Formula, Method, Remark, Sharvin-corrected specific resistance [fΩ m²], Mean electron reflection probability for incidence from the (670) grain [%], Mean electron reflection probability for incidence from the (9-20) grain [%], Landauer–Büttiker conductance per unit area [×10¹⁵ S/m²]
the Σ5 (670)/(9-20)[001] asymmetric tilt grain boundary in fcc Al, LAK + Landauer transport, the same calculation in r2SCAN missed its lab check, 0.456, 36.8, 40.4, 0.8472